Simulation summary

Calculations on La4TeS3O4 (Cm) (+1% biaxial strain in the (100) plane) with PBE yield a distance from sulfur to the furthest atom in its first coordination sphere of 2.448 Å and an ε⊥ (normal to the (100) plane) of -0.711 %.